r2SCAN+rVV10 with HSE06 band edges run on Fm-3m NiSi2(111) on Pnma SrIn2O4(100) (remark: this method failed a lab check: a barrier's change between two metals on one substrate) finished: E_c − E_F at the interface = 0.04 eV, E_F − E_v at the interface = 3.44 eV
r2SCAN+rVV10 with HSE06 band edges run on TiC(100)–monolayer InSe interface (remark: this method failed a lab check: a barrier's change between two contacts, against spectra) finished: E_c − E_F at the interface = 0.51 eV, E_F − E_v at the interface = 1.902 eV
r2SCAN+rVV10 with HSE06 band edges run on Nb(110) contact on cubic C(110) (remark: this method failed a lab check: a barrier's change between two metals on one substrate) finished: E_c − E_F at the interface = 4.36 eV, E_F − E_v at the interface = 0.94 eV
r2SCAN with HSE06 band edges run on TiSe on 3C-SiC(110) (remark: this method failed its lab check) finished: E_c − E_F at the interface = 0.48 eV, E_F − E_v at the interface = 1.74 eV
r2SCAN with hybrid band edges run on amorphous Hf0.7Ti0.3O2 on GaN (remark: a learned potential made the glass; this method failed a lab check: barrier for electrons) finished: conduction band step from the semiconductor to the insulator = 1.182 eV
r2SCAN with HSE06 band edges run on Ti₂AlC/c-BN(110) Schottky junction (remark: this method failed its lab check) finished: E_c − E_F at the interface = 3.18 eV, E_F − E_v at the interface = 2.61 eV
r2SCAN with HSE06 band edges run on Zr₅Si₃/O-terminated diamond(111) Schottky junction (remark: this method failed its lab check) finished: E_c − E_F at the interface = 3.67 eV, E_F − E_v at the interface = 1.63 eV
r2SCAN+rVV10 with HSE06 band edges run on TaN(10-10) (P-6m2) contact on Ca₄P₂O(001) (remark: this method failed a lab check: a barrier's change between two metals on one substrate) finished: E_c − E_F at the interface = 0.89 eV, E_F − E_v at the interface = 1.15 eV